{"formula": "Rh₃Ag", "sg": "Cmmm, no. 65", "case": "with the lattice vectors of Pd₃Ag", "xc": "LDA", "density of states within about 0.2 eV of the Fermi level [states/eV per atom]": 1.798, "mean Fermi velocity [10⁵ m/s]": 2.938}
{"formula": "ZnRu2B2", "sg": "P4/mbm", "case": "on the lattice of MgRu2B2", "xc": "r2SCAN", "density of states within about 0.2 eV of the Fermi level [states/eV per atom]": 0.376}
{"formula": "Nb₃VC₂N₂", "sg": "R3̄m, no. 166", "xc": "HSE06", "density of states within about 0.2 eV of the Fermi level [states/eV per atom]": 0.403}
{"formula": "YRh₃Sn₂", "sg": "P6mm, no. 183", "xc": "PBEsol", "density of states within about 0.2 eV of the Fermi level [states/eV per atom]": 0.264, "shear modulus (Hill average) [GPa]": 71.76, "Young's modulus (Hill average) [GPa]": 183.0, "elastic constant C11 [GPa]": 232.6, "elastic constant C12 [GPa]": 78.99, "elastic constant C13 [GPa]": 84.07}
{"formula": "AlRh₂NiC", "sg": "P4/mmm, no. 123", "xc": "vdW-DF-cx", "density of states within about 0.2 eV of the Fermi level [states/eV per atom]": 0.702}
{"formula": "LuSc₃In₄", "sg": "I4/mmm, no. 139", "xc": "r2SCAN", "density of states within about 0.2 eV of the Fermi level [states/eV per atom]": 0.786}
{"formula": "TaNbW₄Mo₂", "sg": "P4̄m2, no. 115", "xc": "HSE06", "density of states within about 0.2 eV of the Fermi level [states/eV per atom]": 0.314}
{"formula": "LiGaGe", "sg": "F4̄3m, no. 216", "xc": "LDA", "density of states within about 0.2 eV of the Fermi level [states/eV per atom]": 0.030}
{"formula": "Y₂Ir₂In", "sg": "Immm, no. 71", "case": "under biaxial strain of +3% in the (100) plane, other dimensions fixed", "xc": "r2SCAN", "density of states within about 0.2 eV of the Fermi level [states/eV per atom]": 0.705, "energy relative to the unstrained cell [meV/atom]": 28.85, "mean in-plane stress, positive in tension [GPa]": 6.547}
{"formula": "Sr₂Ni₂Si₅Ge", "sg": "Amm2, no. 38", "case": "P = 2 GPa", "xc": "PBEsol", "density of states within about 0.2 eV of the Fermi level [states/eV per atom]": 0.299}
{"formula": "Ta2NbMo3C3", "sg": "P3m1", "xc": "HSE06", "density of states within about 0.2 eV of the Fermi level [states/eV per atom]": 0.291}
{"formula": "ZrIrPtZn", "sg": "I4̄m2, no. 119", "xc": "vdW-DF-cx", "density of states within about 0.2 eV of the Fermi level [states/eV per atom]": 0.311, "mean Fermi velocity [10⁵ m/s]": 7.280}